| Formula | Space group | Functional | Remark | Result |
|---|---|---|---|---|
| Ag1 In1 Se4 Zn2 | #6 | SG4 | - | heat of formation -0.45 eV atom⁻¹ |
| In4 Pb1 Sn3 Te4 | #6 | optB88-vdW | doubtful: the gap is so narrow that the bands may be crossed or inverted | calculated lowest direct bandgap 0.042 eV |
| Ga1 Nb1 Zr1 | #139 | PET-OMAD-S (machine-learned potential) | - | bulk modulus 122 GPa |
| Hf1 Nb1 Si2 W2 | #38 | DFT-HSE06 | - | cell volume per atom 16.0 Å³/atom |